Computed values

HSE12s predicts that MgB2C2 [Pnnm] has a calculated widest gap near the Fermi level of 2.313 eV and a calculated gap between filled and empty levels of 2.313 eV.
HSE12s predicts that tetragonal V₅Cr₃(110) [P4/mmm, tetragonal] (8.2 Å film) has a work function of 4.9 eV.
vdW-DF2 predicts that a neutral vacant hafnium site (site 1 of 3) in monoclinic Hf₃Ti₂NbO₁₀ [Cm, monoclinic] (48-atom cell) has a density of states within about 0.4 eV of the Fermi level of 0.447 states/eV per atom, a spin polarisation near the Fermi level of 8.21 %, a net spin moment of the cell of 0.877 μB and a largest spin moment on one atom of 0.563 μB.
r2SCAN+SOC gives monoclinic Zr₅TaSb₂ [C2/c, monoclinic] a density of states within about 0.4 eV of the Fermi level of 0.761 states/eV per atom.
r2SCAN gives antimony on the selenium site (site 1 of 3) in hexagonal La₃AgSiSe₇ [P6₃, hexagonal] (1 in 28) a net spin moment of the cell of 1 μB and a largest spin moment on one atom of 0.235 μB.
OFR2 gives ruthenium on the manganese site in cubic Mn₃Pt [Pm3̄m, cubic] (16.7% Ru) (remark: doubtful) a density of states within about 0.4 eV of the Fermi level of 0.913 states/eV per atom, a spin polarisation near the Fermi level of 9.80 % and a largest spin moment on one atom of 3.114 μB.
LDA predicts that tetragonal CoAu₂Zn₅(100) [I4/mmm, tetragonal] (5.9 Å film) (remark: doubtful: it includes the strain energy of another functional's geometry) has a surface energy of 1.9 J/m2.
HSE06 predicts that Nb substituting for Sn in Cu2ZnSnS4 [Pmn21] (1 in 4) (remark: doubtful) has a calculated widest gap near the Fermi level of 1.058 eV.
PBEsol predicts that lead on the silicon site in orthorhombic Pd₄SiP [Fddd, orthorhombic] (1 in 4) has a density of states within about 0.4 eV of the Fermi level of 0.496 states/eV per atom.
BLYP gives cubic TiFeNiAl [F4̄3m, cubic] a density of states within about 0.4 eV of the Fermi level of 0.717 states/eV per atom, a spin polarisation near the Fermi level of 12.31 % and a largest spin moment on one atom of 0.482 μB.
r2SCAN gives monoclinic HgZn₂Cd₂STe₄ [C2, monoclinic] an energy of mixing from HgZn4STe4 and HgCd4STe4 in the I-4 structure of 2.240 meV/atom.
HSE06 gives bismuth on the sulfur site (site 2 of 4) in monoclinic SrB₂S₄ [Cc, monoclinic] (1 in 24) (remark: doubtful: the result may have an error that comes from the set-up or the analysis) a largest spin moment on one atom of 0.195 μB.